| Compound | System | Theory | Remark | Result |
|---|---|---|---|---|
| gas-phase dissociative electron attachment e⁻ + ZnH(NEt2) → Zn(NEt2)⁻ + H | - | r2SCAN-D4//ωB97X-D3(BJ) | not checked against measurements | thermodynamic threshold energy at 0 K 2.18 eV |
| gaseous GaMe2(dmp) | name: (3-dimethylaminopropyl)dimethylgallium | PBE0-D3(BJ)//ωB97X-D3(BJ) | not checked against measurements | ionisation energy (vertical) 8.14 eV; adiabatic IP 7.17 eV |
| Si(110) with a single hydrogen atom chemisorbed on each first-layer silicon atom | etch step (*Si)(*SiH)2SiH + MeOH(g) → (*Si)(*SiH)2Si(OCH3) + H2(g) (MeOH replacing H), 1.25 nm² cell | rev-vdW-DF2//r2SCAN+rVV10 | not checked against measurements | E_ads = E(surface + reactant) − E(surface) − E(reactant) -0.21 eV; relative energy of the separated products (separated reactants = 0) -0.73 eV; ΔE (separated reactants → adsorbed products) -0.78 eV; energy required to desorb the volatile reaction product 0.05 eV |
| gaseous SiEtCl3 | name: trichloro(ethyl)silane | B2GP-PLYP-D3(BJ)//ωB97X-D3(BJ) | not checked against measurements | ionisation energy (vertical) 11.09 eV; adiabatic IP 10.11 eV; VDE (anion) 2.45 eV |
| a shorted capacitor of tetragonal (P4mm) PbTiO3 (001) between Pt(001) electrodes | 21 cation planes thick, ending in TiO2, fcc Pt strained to fit the film, abrupt single-domain model | r2SCAN+rVV10 | not checked against measurements | out-of-plane polarisation at the film centre normalised to the bulk value 96 % |
| the gas-phase dissociation SiMe(OH)2 → Si(OH)2 + CH3 | - | ωB97M-V//ωB97X-D3(BJ) | not checked against measurements | bond dissociation energy (BDE) at 0 K 1.58 eV |
| O vacancy near the interface of monoclinic HfO₂ with its (001) face on amorphous SiO₂ | 2.5 Å into the monoclinic HfO2 from interface 1, at a site bonded to 4 Hf | HSE06 | one site in one model; this method missed its lab check | (+2/0) charge transition level above the VBM of monoclinic HfO₂ 3.53 eV; energy of the monoclinic HfO₂ CBM above the (+2/0) defect transition level 2.15 eV; (+2/0) charge transition level above the VBM of amorphous SiO₂ 4.08 eV; thermodynamic transition level (+2/0), energy below the conduction band minimum of amorphous SiO₂ 3.39 eV; (0/-1) charge transition level above the VBM of monoclinic HfO₂ 5.09 eV; energy of the monoclinic HfO₂ CBM above the (0/-1) defect transition level 0.59 eV |
| Si dangling-bond defect of the Si_2O≡Si type near the interface of SiO₂ on Si(001) | 1.2 Å into the Si from interface 1, total charge 0, reaction: Si-H + H′2 → Si-H′ + HH′ | HISS + transition-state theory with a kT/h prefactor | one path at one site in one model; the same calculation in HSE06 missed its lab check | order of magnitude, log10(k/s⁻¹), of the forward rate with zero-point vibrational energy correction at 125 °C -15.7; order of magnitude, log10(k/s⁻¹), of the forward rate with zero-point vibrational energy correction at 400 °C -3.8; base-10 logarithm of the reverse rate constant (s⁻¹) including zero-point energy at 125 °C -7.7; base-10 logarithm of the reverse rate constant (s⁻¹) including zero-point energy at 400 °C 0.9 |
| NiSi₂ | (112)-oriented surface, fluorite structure, unreconstructed, terrace ending in a whole Si-Ni-Si layer, vicinal to (111), second lowest-energy edge termination in PBEsol at midway chemical potentials, whose least coordinated atom is Si with 5 neighbours, with 1 more Si atom per period than the crystal and its terraces would have | RPBE on rescaled PBEsol geometries | not checked against measurements | workfunction 4.60 eV |
| amorphous InGaZnO4 | O atom (bonded to 3 In; 3.34 Å from the defect) at an O vacancy (charge 0; the missing O was bonded to 1 In, 1 Ga and 1 Zn; nearest metals Ga at 1.7 Å, Zn at 1.8 Å, In at 2.4 Å, Zn at 3.2 Å and In at 3.4 Å) | r2SCAN | such values missed their lab check; a learned potential made the glass | ¹⁷O quadrupolar coupling constant C_Q 4.91 MHz; electric-field-gradient (EFG) asymmetry η 0.48 |
| (110)-stacked superlattice of MgO and CaO, both in the sodium chloride structure | 3 and 1 cation planes in turn, stress-free, space group Pmmm | r2SCAN+rVV10 | not checked against measurements | average Mg bond length 2.153 angstrom; smallest nearest-neighbor distance around Mg 2.071 angstrom; ECoN(Mg) 5.9; maximum displacement d_max of Mg from its ideal site 0.07 angstrom; average Ca bond length 2.249 angstrom; smallest nearest-neighbor distance around Ca 2.204 angstrom |
| bare TiN(100) slab | full inhibitor layer of imidazole (bound by imidazole → C3H3N2* + ½ H2), 1.78 nm² cell, 3.9 molecules per nm² | optB88-vdW//r2SCAN+rVV10 | r2SCAN+rVV10 missed its lab check on layers' densities and losses | mean per-molecule reaction energy (ΔE) -1.08 eV; reaction energy of putting back the most weakly held molecule -1.28 eV |